With r2SCAN meta-GGA, we obtain for F_O at the (101) twin boundary in monoclinic HfO2 (substituting on the most open O site, charge +1, one solute atom per 0.82 nm²) (remark: not checked against measurements; no finite-size charge correction) a segregation energy from a substitutional site in bulk HfO2 (negative if bound) of 0.22 eV.